Simulation summary

Task: estimate the PET-MAD-S 1.6 (machine-learned potential) result for CsSnH [Ama2] (+2.25% shear deformation between [010] and [100]).
Answer: lowest optical phonon at the zone centre (negative if imaginary) 32.69 cm⁻¹

Q: What does SevenNet-0 (machine-learned potential) give for PdPt2Bi2 [R-3m] ((0001)-plane biaxial strain: +1%)?
A: The lowest optical phonon at the zone centre (negative if imaginary) is 58.07 cm⁻¹.

Q: What does PBEsol give for Mg3Y2O6 [R3m]?
A: The lowest optical phonon at the zone centre (negative if imaginary) is 65.80 cm⁻¹, the mean electronic relative permittivity is 3.621, the long-wavelength refractive index (mean over directions) is 1.903 and the birefringence (extraordinary less ordinary index) is -0.040.

Task: estimate the MACE-MPA-0 (machine-learned potential) result for Li3NbO4 [I4/mmm].
Answer: lowest optical phonon at the zone centre (negative if imaginary) -147.0 cm⁻¹